Computed values

Compound & Case & Method & Remark & Bader charge of the reacting Si atom at the transition state [e] & Bader charge of the reacting N atom at the transition state [e] & Bader charge of the reacting Mo atom at the transition state [e] & Bader charge of the reacting Cl atom at the transition state [e] \\
\hline
amorphous SiO2 with 4.1 OH per nm² & reaction [C2H2N3]* + MoO2Cl2 → Cl* + [C2H2N3]MoO2Cl at a full inhibitor layer of 1,2,4-triazole (bound by triazole + OH* → C2H2N3* + H2O; 3.4 per nm²), less one molecule per cell,, 1.45 nm² cell & r2SCAN+rVV10 & one patch of a glass that a learned potential made; the slab has a lower form & 3.29 & -0.77 & 2.52 & -0.75 \\